Simulation summary

| compound | space group | functional | near-Fermi-level density of states (DOS, window half-width ≈ 0.4 eV) [states/eV per atom] |
|---|---|---|---|
| rhombohedral ZrW2N3 | R32 | OFR2 | 0.360 |
| AuSn2Bi3 | Cc | LDA | 0.277 |
| tetragonal Y8Ru2CoNi | P422 | WC | 1.097 |
| monoclinic Nb3SeS8 | C2/m | HISS | 0.416 |
| Ta2WSnSe8 | P3m1 | v2-sregTM | 0.438 |
| BaCaMo4O8 | Amm2 | v2-sregTM | 0.318 |
| CoRuPd4Al6 | I4/mmm | LDA+SOC | 0.336 |
| TiSe | Pnma | HSE12 | 0.328 |